rhombohedral Sb2Te3 (space group R-3m) (+1.6% uniaxial strain along [1-100], other dimensions held) was studied in HSE06+D3(BJ), where its strain energy equals 2.540 meV per atom and its uniaxial stress σ (positive in tension) equals 1.641 GPa.